Simulation summary

| Crystal | Symmetry | Functional | Magnetic moment [μB/atom] |
|---|---|---|---|
| AlGa$_2$N$_3$ | Cmc2$_1$, No. 36 | r²SCAN+D4 | 0.00 |